Simulation summary

methylated amorphous SiO2 as a model for SiOCH, with 2.8 Si–CH3 nm⁻² and 1.4 OH nm⁻², reaction [C2H3O2]* + CoCp2 → C5H5* + [C2H3O2]Co(C5H5) (CoCp2 = bis(cyclopentadienyl)cobalt) at a full inhibitor layer of acetic acid (bound by AcOH + OH* → C2H3O2* + H2O; 0.7 per nm²), 1.45 nm² cell by rev-vdW-DF2//r2SCAN+rVV10 (remark: not checked against measurements; a higher saddle may lie on the way; from a constrained structure, not a true saddle; its electronic state is in doubt; one patch of a glass that a learned potential made; the slab may have a lower form) → TS energy relative to separated reactants 2.42 eV, energy barrier with respect to the adsorbed state 2.97 eV